CTa (space group Fm-3m, cubic), V_Ta–Ar complex, argon with 6 C and 12 Ta in its coordination shell / r2SCAN / minimum Ar-C distance: 2.44 Å / minimum Ar-Ta distance: 3.15 Å / distance from Ar to the nearest ideal Ta lattice site (vacant): 0.00 Å